Computed values

MgP2Rb4 (space group #166); MACE-MPA-0 (machine-learned potential); ΔEf: -0.3 eV per atom
C2GaInTa4 (space group #187); PET-OMat-S (machine-learned potential); ΔEf: -0.5 eV per atom